Calculated properties

## ordered Ga$_{0.25}$Al$_{0.75}$N in P-43m, V$_{\mathrm{Al}}$ center
r2SCAN with HSE06 band edges results
transition level above valence band (-2/-3): 3.51 eV
transition level below conduction band (-2/-3): 1.12 eV

## Cd$_{3}$SeTe$_{2}$ in Cc, N$_{\mathrm{Te}}$ center, crystallographic site 4a located at 0.38, 0.25, 0.64
hybrid DFT (HSE06) results
transition level above valence band (0/-1): 0.05 eV
transition level below conduction band (0/-1): 1.42 eV

## Sr2ScTaO6 in P21/c, F on O's site, site 4e at 0.2 0.01 0.26
r2SCAN with HSE06 band edges results
remark: further charges may be stable
transition level above valence band (+1/0): 4.81 eV
transition level below conduction band (+1/0): 0.29 eV

## Hf$_{3}$N$_{2}$O$_{3}$ in Cm, Cl$_{\mathrm{O}}$ center, crystallographic site 2a located at 0.91, 0, 0.82
r2SCAN with HSE06 band edges results
transition level above valence band (+1/0): 3.34 eV
transition level below conduction band (+1/0): 1.21 eV
transition level above valence band (0/-1): 3.63 eV
transition level below conduction band (0/-1): 0.91 eV